Compound; Symmetry; System; Theory; Carbon-13 contact hyperfine coupling [MHz]; ¹³C anisotropic hyperfine parameter b (A∥ = a + 2b) [MHz]; Integrated spin magnetization in the atom's Voronoi volume [electrons]
4H-SiC; P63mc; As on Si's site next to Ti on Si's site, 4H polytype, charge 0, spin 1/2, on the hexagonal site of Si and the quasi-cubic site of Si, about Cs symmetry, nucleus: C with 3 Si at 1.83 to 1.84 Å and 1 Ti at 2.07 Å, 2.07 Å from the atom with the most spin; PBEsol on HSE06 geometries; -5.25; 1.44; 0.023